First-principles data

crystal & space group & case & functional & remark & result \\
\hline
an extra Ru atom in amorphous HfAl2O5 & - & charge -1, Fermi level at mid-gap, mean over cells' lowest sites & r²SCAN+rVV10 on r²SCAN geometries & not checked against measurements; a learned potential made the glass; the glass settled further in some cells & heat of solution relative to bulk Ru 4.46 eV; solution energy relative to an isolated Ru atom -2.21 eV \\
the gas-phase dissociation SiHFClI → SiHFI + Cl & - & - & CCSD(T)//ωB97X-D3(BJ) & not checked against measurements & BDE(0 K) 4.74 eV \\
RhAl(110) slab with one In atom substituted at the Al site 4.3 Å below its Al/Rh-terminated surface & - & - & r²SCAN+rVV10 on rescaled rev-vdW-DF2 geometries & the same calculation in rev-vdW-DF2 missed its lab check on pure metals & In-on-Al defect formation energy E_f (chemical potentials: gas-phase InH3 − 3/2 H2 for In, elemental solid for Al) -0.05 eV \\
amorphous Al2O3 & - & reaction Al-O + H2O → Al-OH + H-O of one molecule with one Al-O bond, at one 1.83 Å bond picked for a low transition state and for a low product, with the attacked Al bonded to 5 O, and the leaving O to 3 Al at angles of 118° and 148° to the bond & r²SCAN on r²SCAN+rVV10 geometries & barely checked against measurements; a learned potential made the glass; other bonds change too; probably about 0.2 eV too low, to judge by coupled cluster on molecules; the search is unsure in glasses with a metal; includes a lasting rearrangement of the glass & energy of the transition state with respect to the separated reactants (free molecule and glass) -0.67 eV \\
4H-SiC & P63mc & Cu on Si's site, 4H polytype, charge -2, spin 1/2, on the hexagonal site of Si, about Cs symmetry, nucleus: Si with 4 C at 1.82 to 1.90 Å, 3.08 Å from the atom with the most spin, mean of 4 alike & PBEsol on HSE06 geometries & - & Voronoi atomic spin population ρ 0.004 electrons \\
anatase modification of TiO2 & - & (112) film at -1% biaxial strain, space group C2/c & PBEsol & not checked against measurements & lowest zone-centre optical mode frequency (24-atom cell, LO–TO splitting neglected) 69 cm^-1; highest zone-centre optical phonon frequency in the 24-atom cell without LO-TO splitting 815 cm^-1 \\
the reaction CH2CH* → CH2C* + H* on Si-terminated Mo3Si(110) & - & - & RPBE//rev-vdW-DF2 & - & activation energy (Ea) relative to the adsorbed reactant state 0.74 eV \\
α-AlF3(01-12) carrying one AlF3 adspecies & - & reaction Al(Me2amd)3* → Al(Me2amd)3(g) (Me2amd = N,N'-dimethylacetamidinate) at the added Al atom (originally bonded to 5 F), 1.92 nm² cell & RPBE//r²SCAN+rVV10 & not checked against measurements; a state may be metastable & energy to desorb the etch product -0.13 eV \\
reaction CoCp(CO)* → Co(Cp)* + CO* on Si-terminated CoSi2(111) & - & - & r²SCAN+rVV10//rev-vdW-DF2 & this method puts whole depositions too far uphill & ΔE of reaction with adsorbates at infinite separation -1.20 eV \\
single S vacancy in a freestanding 1T-SnS2 monolayer & - & - & dielectric-dependent range-separated hybrid r²SCAN & a charge is only barely stable; such values missed their lab check & (-1/-2) CTL above the VBM 3.58 eV; (-1/-2) CTL below the CBM 0.01 eV; Fermi-level position of the -1/-2 charge-state transition, with the vacuum level as zero -4.45 eV \\
Si & - & Nb_i, net spin 2 μB at charge +1 and 1 μB at charge 0 & HSE06 & such values missed their lab check & 0 K emission peak width (FWHM) for capture of a CBM electron by the +1 charge state 0.10 eV \\
SiH(NMe2)3 adsorbed on bare α-quartz SiO2(0001), closed by siloxane bridges & - & coverage 0.70 per nm², intact & rev-vdW-DF2//r²SCAN+rVV10 & not checked against measurements & adsorption energy (negative if bound) -0.47 eV \\